First-principles data

With PBE+D3, we obtain for AlGaAs2 (P4/mmm) a formation energy of -0.15 eV/atom.
With PET-OMat-S (machine-learned potential), we obtain for HfPtS₄ (P2/m) (remark: doubtful: it includes the strain energy of another functional's geometry) a formation energy of -0.88 eV/atom.